DFT results

| Crystal | Space group | System | Functional | Electron affinity [eV] |
|---|---|---|---|---|
| CdGeK₂Se₄(100) surface | I4̄2m | film thickness 4.0 Å | HISS | 3.05 |